Computed values

hexagonal tungsten carbide WC (space group P-6m2), migration of the boron interstitial, on the way B takes a site of C and pushes that atom out, in the fastest direction, within the (001) plane, under 1 bar each of B2H6 and H2, as if the solution stayed dilute and no compound formed | r²SCAN+rVV10 + harmonic transition-state theory on rescaled r²SCAN geometries and vibrations (remark: not checked against measurements; a lower path may have been missed) | base-10 logarithm of the permeability in atoms per meter per second at 100 °C -42.8